Calculated properties

the study of doping limits (r2SCAN+rVV10, against HSE06's band edges) predicts that Tl₂CsI₃ in Immm has an n-type doping limit below the CBM of 0.49 eV and a p-type doping limit above the VBM of 0.25 eV.

the study of doping limits (r2SCAN, against HSE06's band edges) predicts that GaCuCl₄ in C222₁ has an n-type doping limit below the CBM of 2.06 eV.

the study of doping limits (r2SCAN, against HSE06's band edges) gives LiSbO₃ in R-3 an n-type doping limit below the CBM of -0.02 eV.

the study of doping limits (r2SCAN+rVV10, against HSE06's band edges) predicts that Mg₄Te₃Se in P-4m2 has an n-type doping limit below the CBM of -0.37 eV, a p-type doping limit above the VBM of 0.32 eV and a lower of the two doping limits, each measured into the gap from its band edge of -0.37 eV.

the study of doping limits (r2SCAN, against HSE06's band edges) gives Cs₂SiSe₃ in C2/m an n-type doping limit below the CBM of 0.47 eV.

the study of doping limits (r2SCAN+rVV10, against HSE06's band edges) predicts that In₂TeSe₄ in I4/m has an n-type doping limit below the CBM of 0.38 eV and a p-type doping limit above the VBM of 0.64 eV.

the study of doping limits (r2SCAN+rVV10, against HSE06's band edges) predicts that LuCsS₂ in R-3m has an n-type doping limit below the CBM of -0.78 eV and a p-type doping limit above the VBM of -0.36 eV.

the study of doping limits (r2SCAN, against HSE06's band edges) gives BeCu₂SiSe₄ in I-42m an n-type doping limit below the CBM of 1.34 eV, a p-type doping limit above the VBM of -0.09 eV and a larger of the n-type and p-type doping limits of 1.34 eV.